Computed values

C1 Mn3 Si1 (#166) by r2SCAN meta-GGA => largest site-resolved magnetic moment 2.78 μ_B, net magnetization 0.00 T, magnitude of the spin polarisation of the Fermi-level density of states 0.00 %, energy by which FM order is favored over the best competing order -117 meV per magnetic atom